First-principles data

Formula & Case & Theory & Remark & +2/0 trap level above the germanium valence band edge [eV] \\
\hline
regular Ge-Ge bond + 2 H, GeO$_{2}$/Ge(001) interface, model 2 & 0.0 Å into the Ge from interface 1 & HISS & one site in one model; the passivant doesn't stay bonded at the defect; the defect moves or rebonds away from this site; the same calculation in HSE06 missed its lab check & 0.03 \\